{"compound": "attack of aqueous OH⁻ on the SiGe cluster model Ge(GeH3)(SiH3)(OH)-GeH3 with cleavage of the Ge–Ge bond", "system": "plus 3 explicit H2O, etchant conc. 1 M, proceeding associatively", "method": "r2SCAN-D4/SMD//B3LYP-D4", "remark": "this method missed its lab check; ωB97M-V's barriers for Ge and SiGe are far above those from measured etch rates", "ΔG‡(25 °C, largest rise from reactants or any earlier minimum) [kJ/mol]": 67.4, "log10 k (Eyring, per bond, k in s⁻¹, 25 °C, 1 M etchant)": 1.0}
{"compound": "acid hydrolysis of the Si–O bond in the low-k organosilicate cluster model Si(CH3)2F-OSiH3 by aqueous H3O⁺", "system": "plus 3 explicit H2O, etchant conc. 1 M, proceeding associatively", "method": "r2SCAN-D4/SMD//B3LYP-D4", "remark": "this method missed its lab check; probably too high, as the hydronium must stay beside the bond", "ΔG‡(25 °C, largest rise from reactants or any earlier minimum) [kJ/mol]": 95.4, "log10 k (Eyring, per bond, k in s⁻¹, 25 °C, 1 M etchant)": -3.9}